First-principles data

bismuth copper oxytelluride (space group P4/nmm)
functional: r²SCAN+SOC
remark: The undoped crystal's own electrons and holes change the coefficient by 10 μV/K or more up to 10²⁰ per cm³ at 300 K, up to 10²⁰ at 600 K and up to 10²¹ at 900 K, and the second set's often at heavier doping and lower temperature too. Those values, of which some even have their sign reversed, hang on the overlap, and on giving electrons and holes the same relaxation time. r2SCAN can close a real gap. HSE06 gives these bands a gap of 0.20 eV
number density of carriers of each sign without doping at room temperature: 4.2e+19 cm^-3
number density of carriers of each sign without doping at 600 K: 1.1e+20 cm^-3
number density of carriers of each sign without doping at 900 K: 2.2e+20 cm^-3

double perovskite La$_2$MgPtO$_6$
functional: DFT (r2SCAN)
remark: without LO-TO splitting
highest Γ-point phonon frequency: 675 1/cm

Na2Ti3Cl8 (space group C2/m)
functional: r²SCAN+U
rms displacement of Cl along the a axis at 298 K: 0.135 Å
RMS atomic displacement (Cl, b axis, 298 K): 0.138 Å
r.m.s. amplitude of thermal vibration of Cl along the c-axis at T = 298 K: 0.136 Å

MgHg$_2$S$_3$ (space group Cmc2$_1$), holes in the valence band
functional: HSE06+SOC
Seebeck coefficient at room temperature and a carrier concentration of 1e+18 cm⁻³: 573 uV/K
Seebeck coefficient at room temperature and a carrier concentration of 1e+19 cm⁻³: 376 uV/K
Seebeck coefficient at room temperature and a carrier concentration of 1e+20 cm⁻³: 191 uV/K
Seebeck coefficient at room temperature and a carrier concentration of 1e+21 cm⁻³: 69 uV/K

Cu$_2$CdSnTe$_3$Se (space group Cm)
functional: HSE06+SOC
intrinsic Seebeck coefficient at room temperature: -333 uV/K
intrinsic Seebeck coefficient at 600 K: -208 uV/K
intrinsic Seebeck coefficient at 900 K: -144 uV/K

Ba$_2$Bi$_2$O$_2$Te$_3$ (space group C2/m)
functional: r²SCAN+rVV10
relative change in cell parameter a (%) for a relative volume change of 1%: 0.45
relative change in lattice constant b (%) for a volume expansion of 1%: 0.23
per cent change in c-axis length for a unit-cell volume change of 1 per cent: 0.44

chromium antimonate (space group Cmmm), at T = 600 K
functional: r²SCAN+U
median mean free path of heat-carrying phonons: 36 nm
κ-weighted median phonon speed: 4.2 km s⁻¹
median phonon lifetime (heat-carrying modes): 8.0 ps

Hf$_3$NbO (space group Pm$\bar{3}$m)
functional: DFT (r2SCAN)
scattering efficiency of the strongest Raman-active phonon: 0 ×10⁻⁹ per cm per sr
total Raman scattering efficiency S: 0 ×10⁻⁹ per cm per sr

BaCr$_2$(P$_2$O$_7$)$_2$ (space group P$\bar{1}$), at T = 600 K
functional: r²SCAN+U
ω at 50% κ$_{ph}$ accumulation: 77 1/cm
ω at 90% κ$_{ph}$ accumulation: 335 1/cm

RhSbSe (space group P213)
functional: DFT (r2SCAN)
dE_g/dT due to thermal expansion at room temperature: -0.03 meV/K
zero-point lattice expansion (ZPLE) contribution to the band gap ZPR: -5 meV
ΔE$_g$(300 K) from thermal expansion (incl. zero-point): -11 meV

BiZn$_2$ScO$_6$ (space group R3)
functional: DFT (r2SCAN)
powder SHG coefficient: 8.74 pm/V
largest second-harmonic generation d coefficient for all-parallel polarisations: 12.1 pm/V
Miller's delta: 0.133 pm/V

KB$_{21}$H$_{18}$ (space group C2), holes in the valence band
functional: r²SCAN+SOC
remark: The holes are so heavy that they may hop rather than move in bands, which the calculation assumes
Seebeck coefficient at 600 K and a carrier concentration of 1e+18 cm⁻³: 806 uV/K
Seebeck coefficient at 600 K and a carrier concentration of 1e+19 cm⁻³: 607 uV/K
Seebeck coefficient at 600 K and a carrier concentration of 1e+20 cm⁻³: 409 uV/K
Seebeck coefficient at 600 K and a carrier concentration of 1e+21 cm⁻³: 212 uV/K

Zn$_2$SnSiAs$_4$ (space group I$\bar{4}$)
functional: DFT (r2SCAN)
valence band edge slope dE_v/dT at room temperature with fixed lattice parameters: 0.13 meV/K
shift of the valence band top due to zero-point vibrations in a fixed cell: 19 meV
VBM renormalization at room temperature without thermal expansion: 47 meV

IrVO$_5$ (space group C2/c)
functional: DFT (r2SCAN)
Ir phonon band center: 197 1/cm
V phonon band center: 406 1/cm
O phonon band center: 452 1/cm

AlF3 (space group Cmcm)
functional: DFT (r2SCAN)
thermal pressure slope ∂P$_{th}$/∂T along a at room temperature: 1.4 MPa/K
temperature derivative of thermal pressure in the b direction at room temperature: 1.6 MPa/K
c-axis thermal pressure coefficient at room temperature: 1.8 MPa/K

tungsten sulfide selenide (space group P$\bar{6}$m2)
functional: r²SCAN+rVV10 and r²SCAN
stiffness coefficient c$_{11}$: 230 GPa
stiffness coefficient c$_{12}$: 50.1 GPa
stiffness coefficient c$_{13}$: 10.5 GPa
stiffness coefficient c$_{33}$: 48.9 GPa
stiffness coefficient c$_{44}$: 16.2 GPa

MgCdSn2P4 (space group I-4), electrons
functional: HSE06+SOC
peak relaxation-time-normalized power factor at room temperature: 2.4 ×10¹⁰ W/(m K² s)
peak relaxation-time-normalized power factor at 600 K: 20 ×10¹⁰ W/(m K² s)
peak relaxation-time-normalized power factor at 900 K: 53 ×10¹⁰ W/(m K² s)

lutetium oxide iodide (space group P4/nmm), holes in the valence band
functional: r²SCAN+SOC
Seebeck coefficient at 600 K and a carrier concentration of 1e+18 cm⁻³: 749 uV/K
Seebeck coefficient at 600 K and a carrier concentration of 1e+19 cm⁻³: 551 uV/K
Seebeck coefficient at 600 K and a carrier concentration of 1e+20 cm⁻³: 356 uV/K
Seebeck coefficient at 600 K and a carrier concentration of 1e+21 cm⁻³: 168 uV/K

WSiO$_5$ (space group C2/c), holes in the valence band
functional: r²SCAN+SOC
Seebeck coefficient at 900 K and a carrier concentration of 1e+18 cm⁻³: 823 uV/K
Seebeck coefficient at 900 K and a carrier concentration of 1e+19 cm⁻³: 625 uV/K
Seebeck coefficient at 900 K and a carrier concentration of 1e+20 cm⁻³: 427 uV/K
Seebeck coefficient at 900 K and a carrier concentration of 1e+21 cm⁻³: 230 uV/K

Sr$_5$P$_4$ (space group Cmce), at T = 600 K
functional: r²SCAN+rVV10
ω at 50% κ$_{ph}$ accumulation: 38 1/cm
ω at 90% κ$_{ph}$ accumulation: 119 1/cm

Cu$_7$Ge (space group Fm$\bar{3}$m)
functional: DFT (r2SCAN)
Drude plasma frequency: 6.3 eV
RMS Fermi speed: 0.88 ×10⁶ m/s
total density of states at E$_F$ (spin up + spin down): 0.23 per eV per atom
λ: 0.21
transport e-ph coupling strength (λ$_{tr}$): 0.22
phonon energy at which the cumulative transport electron-phonon coupling reaches half its total: 17 meV

Ba2MgIrO6 (space group Fm-3m)
functional: r²SCAN and HSE06
ε$_s$: 17.9

calcium hydride bromide (space group P4/nmm), at T = 600 K
functional: r²SCAN+rVV10
ω at 50% κ$_{ph}$ accumulation: 63 1/cm
ω at 90% κ$_{ph}$ accumulation: 176 1/cm

Ba$_2$Y$_2$O$_5$ (space group C2/m)
functional: DFT (r2SCAN)
dominant Raman mode frequency: 202 1/cm
percentage of the total Raman spectral area in the strongest line: 34
scattering efficiency of the strongest Raman-active phonon: 110 ×10⁻⁹ per cm per sr
total Raman scattering efficiency S: 320 ×10⁻⁹ per cm per sr
isotropic average of the electronic dielectric tensor: 3.91

KTaB2O6 (space group Pmn21)
functional: DFT (r2SCAN)
strongest infrared line wavenumber: 1329 1/cm
integrated IR intensity (strongest peak): 3318 km/mol
total intensity of the IR-active modes: 13092 km/mol
ω$_{LO}$,max: 1536 1/cm

Ca$_6$SeS$_5$ (space group C2/m), at T = 300 K
functional: DFT (r2SCAN)
lattice thermal conductivity: 10 W m-1 K-1
monoisotopic lattice thermal conductivity: 11 W m-1 K-1
lattice thermal conductivity κ$_L$ for 100 nm grains: 6.1 W m-1 K-1
lattice contribution to the thermal diffusivity: 6.3 mm²/s
volumetric specific heat at constant volume: 1.63 MJ/(m³ K)
heat-capacity-weighted relative anharmonic linewidth (% of phonon frequency): 0.72

chalcopyrite GaAlP$_2$
functional: DFT (r2SCAN)
largest component of the Pockels tensor: 1.29 pm/V
maximum electro-optic figure of merit n³r: 30.8 pm/V
largest electro-optic n³r normalised to the permittivity along the field: 2.96 pm/V

AgInTeS4 (space group Imma), electrons
functional: r²SCAN+SOC
remark: The undoped crystal's own electrons and holes change the coefficient by 10 μV/K or more up to 10¹⁸ per cm³ at 900 K, and the second set's often at heavier doping and lower temperature too. Those values hang on the gap, and on giving electrons and holes the same relaxation time. r2SCAN usually makes a gap too narrow. HSE06 gives these bands a gap of 1.16 eV
Seebeck coefficient at room temperature and a carrier concentration of 1e+18 cm⁻³: -409 uV/K
Seebeck coefficient at room temperature and a carrier concentration of 1e+19 cm⁻³: -219 uV/K
Seebeck coefficient at room temperature and a carrier concentration of 1e+20 cm⁻³: -76 uV/K
Seebeck coefficient at room temperature and a carrier concentration of 1e+21 cm⁻³: -20 uV/K

Bi2MgTe4 (space group R-3m), at 300 K
functional: r²SCAN+rVV10
frequency below which phonons contribute 50% of κ$_L$ in 100 nm grains: 39 1/cm
frequency below which phonons contribute 90% of κ$_L$ in 100 nm grains: 87 1/cm

MgCd$_2$Se$_2$S (space group Cmc2$_1$)
functional: DFT (r2SCAN)
remark: signs depend on the cell's orientation
second-order nonlinear coefficient d$_{33}$: 12.5 pm/V
second-order nonlinear coefficient d$_{32}$: -6.53 pm/V
second-order nonlinear coefficient d$_{31}$: -6.18 pm/V

TaPtGa (space group F$\bar{4}$3m), electrons as charge carriers
functional: r²SCAN+SOC
remark: The undoped crystal's own electrons and holes change the coefficient by 10 μV/K or more up to 10¹⁸ per cm³ at 900 K, and the second set's often at heavier doping and lower temperature too. Those values hang on the gap, and on giving electrons and holes the same relaxation time. HSE06 gives these bands a gap of 1.49 eV
Seebeck coefficient at room temperature and a carrier concentration of 1e+18 cm⁻³: -440 uV/K
Seebeck coefficient at room temperature and a carrier concentration of 1e+19 cm⁻³: -247 uV/K
Seebeck coefficient at room temperature and a carrier concentration of 1e+20 cm⁻³: -90 uV/K
Seebeck coefficient at room temperature and a carrier concentration of 1e+21 cm⁻³: -28 uV/K

ZnSnSbAs (space group Cc)
functional: HSE06+SOC
undoped thermopower at room temperature with ∇T along the direction of best electrical conduction: -258 uV/K
undoped thermopower at 600 K with ∇T along the direction of best electrical conduction: -177 uV/K
undoped thermopower at 900 K with ∇T along the direction of best electrical conduction: -135 uV/K
intrinsic Seebeck coefficient along the second most conductive axis at room temperature: -591 uV/K
intrinsic Seebeck coefficient along the second most conductive axis at 600 K: -318 uV/K
intrinsic Seebeck coefficient along the second most conductive axis at 900 K: -237 uV/K